compound  space group  case  method  remark  Si-29 contact hyperfine constant [MHz]  ²⁹Si anisotropic hyperfine parameter b (with A∥ = a + 2b) [MHz]
Si  -  defect pair of sulfur on a lattice site and carbon on a lattice site, charge +1, spin 1/2, about C3v symmetry, nucleus: Si with 1 C at 1.91 Å and 3 Si at 2.37 to 2.41 Å, 1.91 Å from the atom with the most spin, mean of 3 alike  DD-PBE0 on HSE06 geometries  sensitive to the k-mesh; rough, as it's sensitive to the k-mesh; the isotropic part lacks core polarization  22.1  0.38
4H-SiC  P63mc  N on C's site next to P on C's site, 4H polytype, charge +1, spin 1/2, on the hexagonal site of C and the hexagonal site of C, about C1 symmetry, nucleus: Si with 2 C at 1.85 Å, 1 N at 1.88 Å and 1 P at 2.20 Å, with the most spin  HSE  sensitive to the k-mesh; the isotropic part lacks core polarization  -93.4  -24.7